DFT results

1. AuAg2SnBi in P3m1: MACE-MPA-0 (machine-learned potential) softest optical mode frequency at q = 0 (negative if unstable) 55.02 cm-1
2. gallium arsenate in P2_1/c: DFT-PBEsol softest optical mode frequency at q = 0 (negative if unstable) 127.8 cm-1
3. Zn4Bi2O in I4/mmm: MACE-MPA-0 (machine-learned potential) softest optical mode frequency at q = 0 (negative if unstable) -53.03 cm-1
4. NiAgAl4 in P3m1: PET-OMat-S (machine-learned potential) softest optical mode frequency at q = 0 (negative if unstable) 53.93 cm-1
5. MoV2N in P4/nmm: DFT-PBEsol softest optical mode frequency at q = 0 (negative if unstable) 92.79 cm-1
6. Hf4Si2CP in P-3m1: DFT-PBEsol softest optical mode frequency at q = 0 (negative if unstable) 66.75 cm-1
7. Cd3Hg2Se4Te in R3m: PET-OMAD-S+D3(BJ) (machine-learned potential) softest optical mode frequency at q = 0 (negative if unstable) 14.53 cm-1
8. AsGaO3 in P4mm: rev-vdW-DF2 softest optical mode frequency at q = 0 (negative if unstable) -206.5 cm-1
9. C4H2N2O4 in P2_1/c: rVV10 softest optical mode frequency at q = 0 (negative if unstable) 88.37 cm-1
10. YAgAl in Pnma: DFT-PBEsol softest optical mode frequency at q = 0 (negative if unstable) 69.36 cm-1
11. Li5PS in P4/mmm: MACE-MPA-0 (machine-learned potential) softest optical mode frequency at q = 0 (negative if unstable) 132.8 cm-1
12. AuSnBi in Cm: PET-OMat-S (machine-learned potential) (remark: doubtful) softest optical mode frequency at q = 0 (negative if unstable) 83.69 cm-1